Simulation summary

Crystal  Space group  Case  Functional  Remark  Lattice constant a [Å]  Lattice constant c [Å]  Mean distance from the doped site to its nearest neighbour [Å]  Change in volume per atom [%]
KIO3  R3  Cl substituting for O (site 2 of 4), 1 in 24  r²SCAN  doubtful: the k-mesh, or the interpolation on it, may be too coarse  12.86  7.967  2.742  4.658